{"formula": "Bi3AsTe6", "sg": "No. 160", "xc": "MACE-MPA-0+D3(BJ) (machine-learned potential)", "elastic tensor component C44 [GPa]": 26.72, "ν_VRH": 0.304}
{"formula": "Cs2TeO4", "sg": "No. 139", "xc": "SevenNet-l3i5 (machine-learned potential)", "remark": "doubtful: it relaxed to a cell whose proportions differ from the given one's by over 8%", "elastic tensor component C44 [GPa]": 5.90, "ν_VRH": 0.156, "longitudinal wave speed cL in a polycrystal [km/s]": 2.725, "polycrystalline shear wave velocity [km/s]": 1.740, "Debye temperature ΘD from the average sound velocity [K]": 206.7}
{"formula": "Cd2HgSe2Te", "sg": "No. 156", "xc": "Stillinger-Weber (force field)", "elastic tensor component C44 [GPa]": 21.08, "ν_VRH": 0.296, "longitudinal wave speed cL in a polycrystal [km/s]": 3.436, "polycrystalline shear wave velocity [km/s]": 1.850, "Debye temperature ΘD from the average sound velocity [K]": 198.7}
{"formula": "CaAgGe", "sg": "No. 194", "xc": "MACE-MPA-0 (machine-learned potential)", "elastic tensor component C44 [GPa]": 27.51, "ν_VRH": 0.255, "longitudinal wave speed cL in a polycrystal [km/s]": 4.008, "polycrystalline shear wave velocity [km/s]": 2.300, "Debye temperature ΘD from the average sound velocity [K]": 269.5}
{"formula": "MoRu2RhAl2", "sg": "No. 99", "xc": "PET-OMat-S (machine-learned potential)", "elastic tensor component C44 [GPa]": 133.7, "ν_VRH": 0.301, "longitudinal wave speed cL in a polycrystal [km/s]": 6.216, "polycrystalline shear wave velocity [km/s]": 3.314, "Debye temperature ΘD from the average sound velocity [K]": 457.7}
{"formula": "TiAg2Sb", "sg": "No. 123", "xc": "PET-OMAD-S (machine-learned potential)", "elastic tensor component C44 [GPa]": 40.77, "ν_VRH": 0.327, "longitudinal wave speed cL in a polycrystal [km/s]": 4.180, "polycrystalline shear wave velocity [km/s]": 2.118, "Debye temperature ΘD from the average sound velocity [K]": 269.7}
{"formula": "Mg2Cd4ZnTe7", "sg": "No. 160", "xc": "PET-MAD-S 1.6+D3(BJ) (machine-learned potential)", "elastic tensor component C44 [GPa]": 11.43, "ν_VRH": 0.350, "longitudinal wave speed cL in a polycrystal [km/s]": 3.336, "polycrystalline shear wave velocity [km/s]": 1.604, "Debye temperature ΘD from the average sound velocity [K]": 167.2}
{"formula": "CuGa2Te4", "sg": "No. 111", "xc": "PET-OMat-S (machine-learned potential)", "elastic tensor component C44 [GPa]": 19.75, "ν_VRH": 0.305, "longitudinal wave speed cL in a polycrystal [km/s]": 2.966, "polycrystalline shear wave velocity [km/s]": 1.570, "Debye temperature ΘD from the average sound velocity [K]": 167.8}